{"formula": "CdBiS₂Cl", "sg": "Pnma", "case": "(001) surface, film 6.3 angstroms in thickness", "xc": "MACE-MPA-0+D3(BJ) (machine-learned potential)", "specific surface energy [J/m²]": 0.62}
{"formula": "CuPt-ordered InAlP2", "sg": "R3m", "case": "(11-20) surface, 8.0 Å film", "xc": "PET-MAD-S 1.6 (machine-learned potential)", "specific surface energy [J/m²]": 0.80}
{"formula": "tin diselenide", "sg": "I4̄2d", "case": "(110) surface, film 13.4 angstroms in thickness", "xc": "PW91", "remark": "doubtful: it includes the strain energy of another functional's geometry", "specific surface energy [J/m²]": 0.42}
{"formula": "intermetallic LiAg", "sg": "I4₁/amd", "case": "(001) surface, film 6.0 angstroms in thickness", "xc": "PBEsol+D3", "remark": "doubtful: it includes the strain energy of another functional's geometry", "specific surface energy [J/m²]": 1.09}
{"formula": "ferroelectric orthorhombic zirconia", "case": "(100) surface, film 13.3 angstroms in thickness", "xc": "rigid-ion Morse (force field)", "remark": "doubtful: the cell isn't fully relaxed", "specific surface energy [J/m²]": 2.02, "experiment": "ZrO2 (amorphous): mean surface energy = 0.7 J/m² (surface enthalpy, derived from calorimetric data)"}
{"formula": "HfSiC2", "sg": "P3m1", "case": "(11-20) surface, 10.1 Å film", "xc": "r²SCAN", "specific surface energy [J/m²]": 1.42}
{"formula": "hcp aluminum", "sg": "P6₃/mmc", "case": "(101̄0) surface, film 4.9 angstroms in thickness", "xc": "PBEsol", "specific surface energy [J/m²]": 0.89, "experiment": "Al (fcc, Fm-3m): mean surface energy = 1.1 J/m²"}
{"formula": "wurtzite gallium phosphide", "sg": "P6₃mc", "case": "(112̄0) surface, film 3.8 angstroms in thickness", "xc": "PET-OMat-S+D3(BJ) (machine-learned potential)", "specific surface energy [J/m²]": 0.81, "experiment": "GaP (F-43m): surface energy = 2.6 J/m² (single crystal, (100) face, indentation bend fracture)"}
{"formula": "calcium hexaboride", "sg": "Pm3̄m", "case": "(110) surface, film 11.7 angstroms in thickness", "xc": "PBEsol", "remark": "doubtful: it includes the strain energy of another functional's geometry", "specific surface energy [J/m²]": 3.11}
{"formula": "periclase (magnesium oxide)", "case": "(001) surface, film 4.3 angstroms in thickness", "xc": "vdW-DF", "specific surface energy [J/m²]": 1.07, "experiment": "surface energy = 1.15 J/m² (rock-salt, (001) face)"}
{"formula": "epsilon-Au₃In", "case": "(100) surface, film 4.8 angstroms in thickness", "xc": "PBE", "specific surface energy [J/m²]": 0.56}
{"formula": "intermetallic W₂Ag", "sg": "Fmmm", "case": "(010) surface, film 8.9 angstroms in thickness", "xc": "PBE", "specific surface energy [J/m²]": 2.02}
{"formula": "orthorhombic tridymite (silica)", "sg": "C222₁", "case": "(110) surface, film 13.2 angstroms in thickness", "xc": "PBE", "specific surface energy [J/m²]": 1.76, "experiment": "SiO2 (amorphous): mean surface energy = 0.259 J/m² (296 K, heat of solution)"}
{"formula": "intermetallic Ta₂NbWMo₂", "sg": "Cmm2", "case": "(010) surface, film 9.2 angstroms in thickness", "xc": "PET-OMat-S (machine-learned potential)", "specific surface energy [J/m²]": 2.51}
{"formula": "intermetallic NbWMo", "sg": "Fmm2", "case": "(100) surface, film 7.9 angstroms in thickness", "xc": "PBEsol", "specific surface energy [J/m²]": 3.61}
{"formula": "Rb2NiF6", "sg": "Fm-3m", "case": "(110) surface, 11.9 Å film", "xc": "PET-OMAD-S (machine-learned potential)", "specific surface energy [J/m²]": 0.17}
{"formula": "MoGeSi", "sg": "Pmn2₁", "case": "(100) surface, film 5.1 angstroms in thickness", "xc": "PBE", "specific surface energy [J/m²]": 1.93}
{"formula": "NiAs-type nickel bismuthide", "sg": "P6₃/mmc", "case": "(101̄0) surface, film 3.6 angstroms in thickness", "xc": "PET-OMat-S (machine-learned potential)", "specific surface energy [J/m²]": 0.63}
{"formula": "EuAl2Si2", "sg": "P-3m1", "case": "(11-20) surface, 4.2 Å film", "xc": "PBE", "specific surface energy [J/m²]": 0.92}
{"formula": "silicon carbide", "sg": "P3m1", "case": "(112̄0) surface, film 6.2 angstroms in thickness", "xc": "PBEsol", "specific surface energy [J/m²]": 2.69, "experiment": "SiC (phase not stated): mean surface energy = 2.8 J/m² (ceramic)"}
{"formula": "CSi₃", "sg": "P3m1", "case": "(112̄0) surface, film 5.1 angstroms in thickness", "xc": "Tersoff (force field)", "specific surface energy [J/m²]": 1.07}
{"formula": "Mg₂Sb₃ (magnesium antimonide)", "sg": "P3̄m1", "case": "(112̄0) surface, film 4.8 angstroms in thickness", "xc": "PBE", "specific surface energy [J/m²]": 0.37}
{"formula": "MgHgSeTe", "sg": "R3m", "case": "(112̄0) surface, film 6.7 angstroms in thickness", "xc": "r²SCAN", "specific surface energy [J/m²]": 0.31}
{"formula": "ThCr2Si2-type BaPd₂As₂", "case": "(100) surface, film 9.0 angstroms in thickness", "xc": "PBE", "specific surface energy [J/m²]": 0.61}
{"formula": "GaAlWO6", "sg": "P-421m", "case": "(100) surface, 9.2 Å film", "xc": "PBEsol", "remark": "doubtful: it includes the strain energy of another functional's geometry", "specific surface energy [J/m²]": 1.30}
{"formula": "TiNbSi₄ (titanium niobium silicide)", "sg": "F222", "case": "(110) surface, film 8.3 angstroms in thickness", "xc": "MACE-MPA-0 (machine-learned potential)", "specific surface energy [J/m²]": 2.32}
{"formula": "HfPtSi (hafnium platinum silicide)", "sg": "Pnma", "case": "(110) surface, film 10.0 angstroms in thickness", "xc": "PBE", "remark": "doubtful: it includes the strain energy of another functional's geometry", "specific surface energy [J/m²]": 2.10}
{"formula": "ordered SnS₀.₂Se₀.₈", "sg": "R3̄m", "case": "(112̄0) surface, film 4.2 angstroms in thickness", "xc": "PET-OMAD-S (machine-learned potential)", "specific surface energy [J/m²]": 0.23}
{"formula": "ferroelectric LiNbO3", "sg": "R3c", "case": "(11-20) surface, 7.8 Å film", "xc": "PBEsol", "remark": "doubtful: it includes the strain energy of another functional's geometry", "specific surface energy [J/m²]": 1.20}
{"formula": "θ-tantalum nitride", "case": "(112̄0) surface, film 7.3 angstroms in thickness", "xc": "MACE-MPA-0 (machine-learned potential)", "specific surface energy [J/m²]": 2.68}
{"formula": "potassium triselenide", "sg": "Cmc2₁", "case": "(110) surface, film 6.0 angstroms in thickness", "xc": "WC", "remark": "doubtful: it includes the strain energy of another functional's geometry", "specific surface energy [J/m²]": 0.20}
{"formula": "intermetallic PtFe", "sg": "R3̄m", "case": "(101̄0) surface, film 3.9 angstroms in thickness", "xc": "SevenNet-0 (machine-learned potential)", "specific surface energy [J/m²]": 1.56}